Within r²SCAN, Y5HfN6 (C2/m) is found to have a main component Vzz of the EFG tensor at Hf of 0.34 ×10²¹ V/m², an EFG asymmetry (Hf) of 1, a Hf quadrupolar coupling magnitude of 27.4 MHz and a highest Hf NQR frequency of 5.24 MHz.
Within HSE06, monoclinic Hg₂InSe (C2/m) is found to have a calculated band gap Eg of 0.00 eV.